{"compound": "an O vacancy near the interface of amorphous SiO2 on amorphous InGaZnO4 (model 2)", "system": "0.4 Å into the amorphous SiO2 from interface 1", "method": "r2SCAN meta-GGA", "remark": "one site in one model; includes a wider rearrangement of the stack; the same calculation in HSE06 missed its lab check", "transition level above valence band of amorphous InGaZnO4 (+2/0) [eV]": 0.74}
{"compound": "a-Al2O3/a-InGaZnO4 interface with a nearby oxygen vacancy", "system": "site with 2 In and 2 Zn neighbors in amorphous InGaZnO4, 6.4 Å away from interface 1", "method": "HISS", "remark": "one site in one model; the glass itself may hold the carrier; the defect moves or rebonds away from this site; not converged with the cell's size; a lower structure may be missing; the same calculation in HSE06 missed its lab check", "transition level above valence band of amorphous InGaZnO4 (+2/0) [eV]": 3.55}